First-principles data

Crystal & Space group & System & Functional & Lowest optical-branch frequency at the BZ center (negative for an imaginary mode) [cm-1] & Lattice thermal conductivity κ$_⊥$ (normal to c) at room temperature [W m⁻¹ K⁻¹] & c-axis lattice thermal conductivity at room temperature [W m⁻¹ K⁻¹] & experimental value \\
\hline
cubic mercuric telluride & F$\bar{4}$3m & +3% uniaxial strain along [111] & DFT-PBEsol & 103.5 & 2.037 & 2.203 & unstrained HgTe (F-43m): thermal conductivity = 0.02 W/(cm K); unstrained HgTe (sphalerite, F-43m): thermal conductivity = 2 W/(m K) (300 K) \\